First-principles data

rev-vdW-DF2+SOC predicts that orthorhombic Ce2PdPt5Al4 (No. 65) (using the Ca2PdPt5Al4 cell parameters) has a magnetic moment of 0.12 μB/atom.
r2SCAN predicts that orthorhombic Fe2Pd6Au (No. 69) (FM ordering) has a magnetic moment of 0.93 μB/atom.
LDA gives β-NiMn (ε_biax = -0.5% in the (001) plane) a magnetic moment of 2.08 μB/atom.
TPSS predicts that rhombohedral NiPtO3 (No. 148) has a magnetic moment of 0.00 μB/atom.
MN12-SX predicts that BaFePtO6 (P-31c) (spins alternating (0001) planes) (remark: doubtful) has a magnetic moment of 0.00 μB/atom.
PBEsol gives rhombohedral Ag2MnSeO6 (No. 146) (spiral order, spins rotating in 120° steps) a magnetic moment of 0.00 μB/atom.
LDA+U gives trigonal MgMn5Te6 (No. 156) a magnetic moment of 2.08 μB/atom.
mBEEF gives tetragonal Co5Al4 (No. 139) (ε_biax = -4.5% in the (001) plane) a magnetic moment of 0.64 μB/atom.
BEEF-vdW gives orthorhombic Fe3CuPtNi7 (No. 47) a magnetic moment of 1.14 μB/atom.
PBEsol gives tetragonal Gd2S2Te (No. 139) a magnetic moment of 2.80 μB/atom.
r2SCAN gives tetragonal NpCuPO (No. 129) (uniaxially strained by +2.4% along [001], zero transverse strain) a magnetic moment of 0.76 μB/atom.
r2SCAN gives rhombohedral CoSnCl6 (No. 148) a magnetic moment of 0.38 μB/atom.
r2SCAN+rVV10 gives monoclinic HfZrTiVS8 (No. 10) (using the HfZrTiSnS8 cell parameters) a magnetic moment of 0.09 μB/atom.
PBEsol predicts that cubic HfFe5 (No. 216) has a magnetic moment of 1.67 μB/atom.
PBEsol gives orthorhombic Hf2CoPd3Ge3 (No. 38) (using the Ti2CoPd3Ge3 cell parameters) a magnetic moment of 0.12 μB/atom.
PBE0 predicts that rhombohedral CdMnTe2 (No. 160) (remark: not the ground state) has a magnetic moment of 1.25 μB/atom.
HSEsol predicts that orthorhombic Sr2Mn4PbSi3 (No. 38) (using the Sr2Mn4Si3Ge cell parameters) has a magnetic moment of 1.33 μB/atom.
AM05+SOC gives rhombohedral Hf2VS6 (No. 148) a magnetic moment of 0.11 μB/atom.
revTPSS predicts that rhombohedral MnGe3S2Te2 (No. 166) has a magnetic moment of 0.62 μB/atom.
r2SCAN predicts that WIr2Co (I4/mmm) (spins up-up-down-down) has a magnetic moment of 0.00 μB/atom.
r2SCAN+D3(BJ) predicts that monoclinic HfZrV2Se8 (No. 10) (under an applied pressure of 1 GPa) has a magnetic moment of 0.19 μB/atom.
r2SCAN-L predicts that tetragonal Co3NiCu2 (No. 99) has a magnetic moment of 0.95 μB/atom.
r2SCAN predicts that Rh5Mn (P-3m1) has a magnetic moment of 0.58 μB/atom.
r2SCAN+D3(BJ) gives trigonal TiVSn2S8 (No. 164) (ε_biax = -2.4% in the (0001) plane) a magnetic moment of 0.08 μB/atom.
BEEF-vdW gives tetragonal Fe7Co3PdNi3 (No. 99) (sheared by +5.4% between the [001] and [100] axes) a magnetic moment of 1.84 μB/atom.
r2SCAN gives hexagonal CrSn2 (No. 180) a magnetic moment of 1.29 μB/atom.
HSE06 predicts that tetragonal LiMnBi (No. 129) (remark: not the ground state) has a magnetic moment of 1.65 μB/atom.
HSE06 predicts that L21 TiCo2Al (+3% axial strain in the [001] direction) (remark: doubtful) has a magnetic moment of 0.25 μB/atom. In the lab, unstrained TiCo2Al (L2_1 Heusler, Fm-3m) shows a saturation moment per atom of 0.185 μB.
PBEsol+U gives tetragonal LaCrCl2F4 (No. 139) (alternating spin-up and spin-down (110) planes) a magnetic moment of 0.00 μB/atom.
PBEsol+SOC predicts that tetragonal Pu3Ga (No. 99) has a magnetic moment of 0.00 μB/atom.
r2SCAN predicts that cubic ErOs2 (No. 227) has a magnetic moment of 0.93 μB/atom. Experimentally, ErOs2 (P63/mmc) has a saturation moment per atom of 1.77 μB.
PBEsol predicts that trigonal Cr3NbHf2N6 (No. 156) has a magnetic moment of 0.59 μB/atom.